Calculated properties

Ca2(Se2O5)(SeO3) in P-1, Cl on O's site, site 2i at 0.25 0.07 0.96 | r²SCAN with HSE06 band edges | (+/0) donor level above the valence band 2.36 eV | (+/0) donor level below the conduction band 2.57 eV | (0/-) acceptor level above the valence band 3.01 eV | (0/-) acceptor level below the conduction band 1.92 eV
(0 0 1) CuCrHfS4 surface in Imma, Cu termination above Cr2S4, from the bulk band edges | DFT-r2SCAN | ionization potential (IP) 5.43 eV
(In0.625Lu0.375)2O3 in Ia-3, random solid solution | DFT-r2SCAN | enthalpy of mixing 22.2 meV/atom | interaction parameter Ω 0.236 eV per shared site | calculated density 7.98 g/cm³ | deviation from Vegard's law, (V − V_Vegard)/V_Vegard 0.3 %
(0 0 1) CsUVO6 surface in P21/c, O termination above V, from the bulk band edges | DFT-r2SCAN | electron affinity 4.63 eV
zinc-blende AlAs, Au interstitial migration, -1 charge state | DFT-r2SCAN | 3D migration barrier 0.79 eV
pre-perovskite PbTiO3 in I4/m, point defect Pb(Ti) | r²SCAN with HSE06 band edges (remark: further charges may be stable) | (0/2-) transition level above the valence band 2.23 eV | (0/2-) transition level below the conduction band 1.28 eV
monoclinic ZrO2 in P21/c, Cl on O's site next to Ga on Zr's site | DFT-HSE06 | Eb (> 0 is attractive) for Cl(O)^+ + Ga(Zr)^- -> (Cl(O)–Ga(Zr))^0 1.55 eV | Eb (> 0 is attractive) for Cl(O)^- + Ga(Zr)^- -> (Cl(O)–Ga(Zr))^2- 1.52 eV
TiAl2 in I41/amd, (116) surface, ending in TiAl2 over TiAl2 | DFT-r2SCAN | change in distance of the outermost Ti atoms from the slab midplane on relaxation -0.12 Å | change in distance of the outermost Al atoms from the slab midplane on relaxation 0.14 Å
Bi3InTe6 in R3m, Bi vacancy, site 3a at 0 0 0.1, in the growth that favours it most | r²SCAN+rVV10 with HSE06 band edges (remark: further charges may be stable) | formation energy in the +1 charge state with the Fermi level at the valence band maximum 0.91 eV | formation energy in the -1 charge state with the Fermi level at the valence band maximum 1.93 eV | formation energy in the -3 charge state with the Fermi level at the valence band maximum 1.94 eV
(1 0 0) ZnInGaSe4 surface in I-4, 2 Se termination above ZnInGa, from the bulk band edges | r²SCAN+rVV10 | ionization potential (IP) 6.57 eV
CaSnO3 in R-3, Ca–Sn antisite pair, charge: 0 | DFT-r2SCAN | energy cost of swapping two nearby atoms 2.15 eV
AgAlGe2O6 in C2/c, (110) surface, ending in O over Ag, from the bulk band edges | DFT-HSE06 | electron affinity 5.75 eV